Calculated properties

Calculations on the reaction O-H* + SiH3Me → O-SiH2Me* + H2 (first ligand exchange) on hydroxylated α-Al2O3(0001) surface with 15.3 nm⁻² of bridging OH (1.37 nm² surface cell) with transition-state theory on HSE06-D3(BJ)//r2SCAN+rVV10 (remark: r2SCAN+rVV10 missed its lab check on barriers; a higher saddle may lie on the way) yield a log10(k/s⁻¹) from the adsorbed state at 300 °C of 0.9 and a log10(k/s⁻¹) from the adsorbed state at 400 °C of 2.4.